Relaxed structures from a DFT study of cyclo[CH2CH2CH2CH2CHCH] adsorbed on Si/Ti-terminated Ti5Si3(0001)

They can include metastable forms and reference structures, such as a clean host or a free molecule. Learned potentials proposed many of the starting structures, and made any amorphous part.

A slab (C6H10Si36Ti54, net moment 3 μB), relaxed in rev-vdW-DF2 with the first 48 atoms held:
106
Lattice="12.894 0 0 -6.447 11.1665 0 0 0 25" pbc="T T F"
Si 6.447 0.807 6
Si 2.525 1.458 6
Si 10.369 1.458 6
Ti 0 1.858 6
Ti 4.838 2.793 6
Ti 8.056 2.793 6
Si 0 4.529 6
Si 3.922 5.18 6
Si 8.972 5.18 6
Ti 6.447 5.58 6
Ti -1.609 6.515 6
Ti 1.609 6.515 6
Si 6.447 8.251 6
Si -2.525 8.902 6
Si 2.525 8.902 6
Ti 0 9.303 6
Ti -4.838 10.237 6
Ti 4.838 10.237 6
Ti 4.298 0 7.276
Ti 8.596 0 7.276
Ti -2.149 3.722 7.276
Ti 2.149 3.722 7.276
Ti -4.298 7.444 7.276
Ti 4.298 7.444 7.276
Ti 1.609 0.929 8.552
Ti 11.285 0.929 8.552
Ti 6.447 1.864 8.552
Si 3.922 2.264 8.552
Si 8.972 2.264 8.552
Si 0 2.915 8.552
Ti 4.838 4.651 8.552
Ti 8.056 4.651 8.552
Ti 0 5.586 8.552
Si -2.525 5.987 8.552
Si 2.525 5.987 8.552
Si 6.447 6.637 8.552
Ti -1.609 8.373 8.552
Ti 1.609 8.373 8.552
Ti 6.447 9.308 8.552
Si -3.922 9.709 8.552
Si 3.922 9.709 8.552
Si 0 10.36 8.552
Ti 4.298 0 9.829
Ti 8.596 0 9.829
Ti -2.149 3.722 9.829
Ti 2.149 3.722 9.829
Ti -4.298 7.444 9.829
Ti 4.298 7.444 9.829
Ti -4.872 10.26 11.032
Ti 4.856 10.256 11.016
Si 6.456 0.791 11.064
Si 10.335 1.479 11.057
Ti 0.002 1.81 11.11
Ti 4.882 2.817 11.056
Ti 8.036 2.819 11.086
Si 0.001 4.484 11.114
Si 3.908 5.194 11.075
Si 9.018 5.197 11.104
Ti 6.462 5.556 11.09
Ti -1.575 6.542 11.078
Ti 1.591 6.531 11.092
Si 6.444 8.23 11.136
Si -2.567 8.931 11.118
Si 2.565 8.926 11.127
Ti 0 9.28 11.088
Si 2.566 1.476 11.162
Ti 4.378 0.022 12.524
Ti 8.56 0.043 12.534
Ti 2.178 3.753 12.529
Ti 4.316 7.389 12.535
Ti 8.586 7.426 12.541
Ti 10.761 3.686 12.564
Ti 11.303 0.84 13.364
Ti 6.463 1.874 13.451
Ti 4.856 4.669 13.455
Ti 8.083 4.669 13.48
Ti 0.011 5.587 13.466
Ti -1.583 8.361 13.463
Ti 1.579 8.351 13.473
Ti 6.458 9.516 13.511
Si -3.876 9.717 13.53
Si 3.873 9.667 13.506
Ti 1.587 0.916 13.632
Si 3.979 2.299 13.61
Si 8.956 2.281 13.708
Si 0.062 2.929 13.67
Si -2.488 5.994 13.668
Si 2.5 6.006 13.72
Si 6.46 6.632 13.702
Si 0.015 10.317 13.732
C 12.702 0.133 15.108
H 11.605 0.394 15.246
H 2.665 0.827 15.44
C 0.52 1.433 15.449
H 6.358 9.084 15.551
H -0.11 2.137 16.012
C 1.868 1.267 16.121
C 6.455 10.098 16.055
H -4.324 9.651 16.21
H 2.269 2.248 16.414
C -5.12 10.076 16.843
H 5.599 10.064 16.753
C 1.761 0.295 17.309
H -5.232 9.396 17.702
H 2.734 0.227 17.821
H 1.039 0.71 18.034

A slab (C6H10Si36Ti54, net moment 1.5 μB), relaxed in rev-vdW-DF2 with the first 48 atoms held:
106
Lattice="12.894 0 0 -6.447 11.1665 0 0 0 25" pbc="T T F"
Si 6.447 0.807 6
Si 2.525 1.458 6
Si 10.369 1.458 6
Ti 0 1.858 6
Ti 4.838 2.793 6
Ti 8.056 2.793 6
Si 0 4.529 6
Si 3.922 5.18 6
Si 8.972 5.18 6
Ti 6.447 5.58 6
Ti -1.609 6.515 6
Ti 1.609 6.515 6
Si 6.447 8.251 6
Si -2.525 8.902 6
Si 2.525 8.902 6
Ti 0 9.303 6
Ti -4.838 10.237 6
Ti 4.838 10.237 6
Ti 4.298 0 7.276
Ti 8.596 0 7.276
Ti -2.149 3.722 7.276
Ti 2.149 3.722 7.276
Ti -4.298 7.444 7.276
Ti 4.298 7.444 7.276
Ti 1.609 0.929 8.552
Ti 11.285 0.929 8.552
Ti 6.447 1.864 8.552
Si 3.922 2.264 8.552
Si 8.972 2.264 8.552
Si 0 2.915 8.552
Ti 4.838 4.651 8.552
Ti 8.056 4.651 8.552
Ti 0 5.586 8.552
Si -2.525 5.987 8.552
Si 2.525 5.987 8.552
Si 6.447 6.637 8.552
Ti -1.609 8.373 8.552
Ti 1.609 8.373 8.552
Ti 6.447 9.308 8.552
Si -3.922 9.709 8.552
Si 3.922 9.709 8.552
Si 0 10.36 8.552
Ti 4.298 0 9.829
Ti 8.596 0 9.829
Ti -2.149 3.722 9.829
Ti 2.149 3.722 9.829
Ti -4.298 7.444 9.829
Ti 4.298 7.444 9.829
Ti -1.579 6.534 11.038
Ti 1.582 6.538 11.028
Si 6.45 0.782 11.095
Si 2.542 1.472 11.081
Si 10.323 1.473 11.105
Ti -0.013 1.83 11.093
Ti 4.854 2.816 11.088
Ti 8.029 2.824 11.076
Si 0.001 4.505 11.139
Si 3.878 5.207 11.125
Si 9.011 5.208 11.116
Ti 6.445 5.555 11.083
Si 6.443 8.23 11.073
Si -2.567 8.922 11.115
Si 2.561 8.923 11.055
Ti -0.003 9.268 11.14
Ti -4.875 10.259 11.069
Ti 4.86 10.26 11.088
Ti 4.291 0.026 12.516
Ti -2.136 3.701 12.543
Ti 2.129 3.672 12.54
Ti 4.33 7.488 12.531
Ti 8.546 7.47 12.528
Ti 2.123 11.131 12.566
Ti 1.614 8.298 13.371
Ti 1.611 0.939 13.464
Ti 11.256 0.947 13.481
Ti 6.437 1.868 13.459
Ti 4.871 4.632 13.471
Ti 8.032 4.64 13.466
Ti -0.008 5.759 13.529
Si 2.575 5.948 13.522
Ti -1.575 8.336 13.49
Ti 6.446 9.32 13.455
Si -2.565 5.989 13.558
Si -3.946 9.732 13.647
Si 3.952 2.284 13.706
Si 8.934 2.271 13.667
Si -0.008 2.897 13.706
Si 6.441 6.601 13.707
Si 3.946 9.729 13.705
Si -0.057 10.356 13.732
C 0.112 7.632 15.023
H 1.213 7.873 15.217
C -0.549 8.987 15.304
H -1.684 8.886 15.417
H 0.352 5.632 15.945
C -0.147 6.613 16.145
H -1.228 6.42 16.229
C -0.091 9.565 16.645
H 0.977 9.832 16.566
H -0.641 10.495 16.866
H 1.47 7.302 17.421
C 0.373 7.182 17.478
C -0.291 8.534 17.773
H -1.374 8.377 17.928
H 0.169 6.473 18.295
H 0.106 8.949 18.713

A slab (C6H10Si36Ti54, net moment 3.2 μB), relaxed in rev-vdW-DF2 with the first 48 atoms held:
106
Lattice="12.894 0 0 -6.447 11.1665 0 0 0 25" pbc="T T F"
Si 6.447 0.807 6
Si 2.525 1.458 6
Si 10.369 1.458 6
Ti 0 1.858 6
Ti 4.838 2.793 6
Ti 8.056 2.793 6
Si 0 4.529 6
Si 3.922 5.18 6
Si 8.972 5.18 6
Ti 6.447 5.58 6
Ti -1.609 6.515 6
Ti 1.609 6.515 6
Si 6.447 8.251 6
Si -2.525 8.902 6
Si 2.525 8.902 6
Ti 0 9.303 6
Ti -4.838 10.237 6
Ti 4.838 10.237 6
Ti 4.298 0 7.276
Ti 8.596 0 7.276
Ti -2.149 3.722 7.276
Ti 2.149 3.722 7.276
Ti -4.298 7.444 7.276
Ti 4.298 7.444 7.276
Ti 1.609 0.929 8.552
Ti 11.285 0.929 8.552
Ti 6.447 1.864 8.552
Si 3.922 2.264 8.552
Si 8.972 2.264 8.552
Si 0 2.915 8.552
Ti 4.838 4.651 8.552
Ti 8.056 4.651 8.552
Ti 0 5.586 8.552
Si -2.525 5.987 8.552
Si 2.525 5.987 8.552
Si 6.447 6.637 8.552
Ti -1.609 8.373 8.552
Ti 1.609 8.373 8.552
Ti 6.447 9.308 8.552
Si -3.922 9.709 8.552
Si 3.922 9.709 8.552
Si 0 10.36 8.552
Ti 4.298 0 9.829
Ti 8.596 0 9.829
Ti -2.149 3.722 9.829
Ti 2.149 3.722 9.829
Ti -4.298 7.444 9.829
Ti 4.298 7.444 9.829
Ti -0.002 1.815 11.043
Ti -4.869 10.249 11.028
Ti 4.869 10.259 11.032
Si 6.45 0.783 11.078
Si 2.567 1.476 11.147
Si 10.339 1.475 11.123
Ti 4.876 2.814 11.08
Ti 8.03 2.811 11.084
Si -0.002 4.475 11.129
Si 3.904 5.194 11.075
Si 8.994 5.194 11.077
Ti 6.45 5.548 11.08
Ti -1.583 6.528 11.085
Ti 1.583 6.529 11.088
Si 6.447 8.22 11.131
Si -2.569 8.927 11.122
Si 2.567 8.928 11.12
Ti 0.001 9.275 11.086
Ti 4.347 0.027 12.533
Ti 8.564 0.035 12.537
Ti 10.685 3.74 12.534
Ti 2.209 3.758 12.53
Ti 4.304 7.399 12.531
Ti 8.59 7.398 12.533
Ti 11.402 0.863 13.505
Ti 6.457 1.843 13.474
Si -0.009 2.973 13.486
Ti 4.824 4.665 13.473
Ti 8.065 4.654 13.467
Ti 0.001 5.605 13.484
Ti -1.586 8.361 13.47
Ti 1.599 8.367 13.474
Ti 6.455 9.429 13.523
Si -3.876 9.684 13.525
Si 3.891 9.693 13.524
Ti 1.53 0.867 13.634
Si 3.96 2.283 13.671
Si 8.961 2.27 13.7
Si -2.49 6.007 13.712
Si 2.491 6.015 13.72
Si 6.447 6.615 13.678
Si 0.006 10.319 13.714
C -6.415 11.153 15.288
H 6.612 8.876 15.408
H 12.01 0.627 15.507
H 1.22 1.774 15.612
C 1.302 0.66 15.68
C 6.248 9.793 15.983
H 5.171 9.634 16.121
H -3.981 9.293 16.405
H 3.23 0.468 16.612
C 2.176 0.234 16.839
C -4.432 9.926 17.191
C 6.982 9.598 17.319
H 1.913 0.834 17.734
H 6.825 8.561 17.657
H -3.9 9.701 18.128
H 6.515 10.26 18.07

A slab (C6H10Si36Ti54, net moment 1.1 μB), relaxed in rev-vdW-DF2 with the first 48 atoms held:
106
Lattice="12.894 0 0 -6.447 11.1665 0 0 0 25" pbc="T T F"
Si 6.447 0.807 6
Si 2.525 1.458 6
Si 10.369 1.458 6
Ti 0 1.858 6
Ti 4.838 2.793 6
Ti 8.056 2.793 6
Si 0 4.529 6
Si 3.922 5.18 6
Si 8.972 5.18 6
Ti 6.447 5.58 6
Ti -1.609 6.515 6
Ti 1.609 6.515 6
Si 6.447 8.251 6
Si -2.525 8.902 6
Si 2.525 8.902 6
Ti 0 9.303 6
Ti -4.838 10.237 6
Ti 4.838 10.237 6
Ti 4.298 0 7.276
Ti 8.596 0 7.276
Ti -2.149 3.722 7.276
Ti 2.149 3.722 7.276
Ti -4.298 7.444 7.276
Ti 4.298 7.444 7.276
Ti 1.609 0.929 8.552
Ti 11.285 0.929 8.552
Ti 6.447 1.864 8.552
Si 3.922 2.264 8.552
Si 8.972 2.264 8.552
Si 0 2.915 8.552
Ti 4.838 4.651 8.552
Ti 8.056 4.651 8.552
Ti 0 5.586 8.552
Si -2.525 5.987 8.552
Si 2.525 5.987 8.552
Si 6.447 6.637 8.552
Ti -1.609 8.373 8.552
Ti 1.609 8.373 8.552
Ti 6.447 9.308 8.552
Si -3.922 9.709 8.552
Si 3.922 9.709 8.552
Si 0 10.36 8.552
Ti 4.298 0 9.829
Ti 8.596 0 9.829
Ti -2.149 3.722 9.829
Ti 2.149 3.722 9.829
Ti -4.298 7.444 9.829
Ti 4.298 7.444 9.829
Ti 8.03 2.8 11.016
Ti 6.444 5.541 11.032
Si 6.446 0.767 11.059
Si 2.564 1.482 11.116
Si 10.327 1.481 11.127
Ti -0.005 1.834 11.094
Ti 4.88 2.82 11.109
Si -0.005 4.511 11.075
Si 8.991 5.188 11.135
Ti -1.596 6.541 11.089
Ti 1.565 6.543 11.054
Si 6.443 8.201 11.118
Si -2.564 8.934 11.105
Si 2.534 8.918 11.063
Ti -0.013 9.273 11.086
Ti 4.856 10.25 11.088
Ti -4.878 10.254 11.077
Si 3.884 5.207 11.164
Ti 2.104 3.732 12.53
Ti -2.109 3.765 12.535
Ti -4.277 7.445 12.54
Ti 4.239 7.507 12.523
Ti 2.129 11.114 12.534
Ti 4.323 0.033 12.564
Ti 6.513 1.926 13.367
Ti 1.594 8.383 13.45
Ti 1.602 0.938 13.466
Ti 11.317 0.915 13.474
Si 9.031 2.244 13.506
Ti 7.871 4.558 13.509
Ti -0.024 5.594 13.455
Si 6.416 6.674 13.529
Ti -1.638 8.388 13.48
Ti 6.445 9.339 13.463
Ti 4.859 4.64 13.633
Si 2.468 6.019 13.605
Si 3.878 2.312 13.667
Si -0.005 2.884 13.723
Si -2.526 6.001 13.701
Si -3.947 9.737 13.666
Si 3.953 9.745 13.734
Si -0.006 10.337 13.71
C 6.428 3.497 15.11
H 6.751 2.416 15.249
H 4.401 5.626 15.434
C 4.949 3.466 15.453
H 8.299 4.692 15.548
H 4.651 2.569 16.014
C 7.371 4.273 16.053
C 4.42 4.72 16.119
H 6.708 6.331 16.203
H 3.37 4.579 16.415
H 7.827 3.55 16.754
C 6.734 5.43 16.838
C 5.315 5.12 17.304
H 7.379 5.673 17.697
H 4.891 6.002 17.809
H 5.315 4.293 18.036

A slab (C6H10Si36Ti54, net moment 3 μB), relaxed in rev-vdW-DF2 with the first 48 atoms held:
106
Lattice="12.894 0 0 -6.447 11.1665 0 0 0 25" pbc="T T F"
Si 6.447 0.807 6
Si 2.525 1.458 6
Si 10.369 1.458 6
Ti 0 1.858 6
Ti 4.838 2.793 6
Ti 8.056 2.793 6
Si 0 4.529 6
Si 3.922 5.18 6
Si 8.972 5.18 6
Ti 6.447 5.58 6
Ti -1.609 6.515 6
Ti 1.609 6.515 6
Si 6.447 8.251 6
Si -2.525 8.902 6
Si 2.525 8.902 6
Ti 0 9.303 6
Ti -4.838 10.237 6
Ti 4.838 10.237 6
Ti 4.298 0 7.276
Ti 8.596 0 7.276
Ti -2.149 3.722 7.276
Ti 2.149 3.722 7.276
Ti -4.298 7.444 7.276
Ti 4.298 7.444 7.276
Ti 1.609 0.929 8.552
Ti 11.285 0.929 8.552
Ti 6.447 1.864 8.552
Si 3.922 2.264 8.552
Si 8.972 2.264 8.552
Si 0 2.915 8.552
Ti 4.838 4.651 8.552
Ti 8.056 4.651 8.552
Ti 0 5.586 8.552
Si -2.525 5.987 8.552
Si 2.525 5.987 8.552
Si 6.447 6.637 8.552
Ti -1.609 8.373 8.552
Ti 1.609 8.373 8.552
Ti 6.447 9.308 8.552
Si -3.922 9.709 8.552
Si 3.922 9.709 8.552
Si 0 10.36 8.552
Ti 4.298 0 9.829
Ti 8.596 0 9.829
Ti -2.149 3.722 9.829
Ti 2.149 3.722 9.829
Ti -4.298 7.444 9.829
Ti 4.298 7.444 9.829
Ti -0.007 1.833 11.016
Ti -4.874 10.255 11.031
Si 6.455 0.758 11.104
Si 2.542 1.47 11.135
Si 10.334 1.477 11.058
Ti 4.867 2.792 11.089
Ti 8.024 2.798 11.086
Si -0.001 4.482 11.127
Si 3.903 5.185 11.075
Si 8.991 5.18 11.064
Ti 6.449 5.53 11.056
Ti -1.589 6.526 11.088
Ti 1.586 6.523 11.092
Si -2.571 8.924 11.118
Si 2.564 8.924 11.115
Ti -0.006 9.26 11.078
Ti 4.881 10.26 11.109
Si 6.451 8.206 11.162
Ti 4.31 0.018 12.541
Ti 2.206 3.734 12.535
Ti 10.691 3.732 12.534
Ti 4.286 7.403 12.529
Ti 8.618 7.363 12.523
Ti 8.635 0.004 12.564
Ti 11.371 0.957 13.366
Ti 1.436 0.816 13.511
Ti 6.445 1.833 13.48
Si 0.012 2.978 13.507
Ti 4.832 4.626 13.455
Ti 8.055 4.632 13.451
Ti 0.004 5.623 13.473
Ti -1.585 8.357 13.463
Ti 1.614 8.363 13.466
Si -3.906 9.664 13.529
Si 6.446 6.571 13.609
Ti 6.447 9.334 13.633
Si 3.933 2.256 13.702
Si 8.95 2.269 13.708
Si -2.48 5.995 13.732
Si 2.496 5.998 13.72
Si 3.942 9.648 13.668
Si 0.012 10.324 13.668
C 12.687 0.098 15.109
H 11.912 0.917 15.248
H 7.069 8.444 15.438
C 5.472 9.998 15.452
H 1.762 1.12 15.551
H 4.546 10.19 16.013
C 0.934 0.526 16.055
C 6.291 8.914 16.121
H -4.065 10.087 16.208
H 5.644 8.076 16.416
H 0.535 1.283 16.755
C -4.831 10.562 16.842
C 7.082 9.491 17.308
H -4.298 11 17.7
H 7.63 8.683 17.818
H 6.363 9.908 18.036
